compound, space group, functional, remark, mixing energy relative to Pt5Ni and Pt5Pd in the Amm2 structure [meV per atom]
monoclinic Pt-Ni-Pd compound Pt10NiPd, Cm, r2SCAN, "doubtful: the cells may differ in a second way, such as a distortion that only some of them made, so their differences needn't come from the stated change", 30.48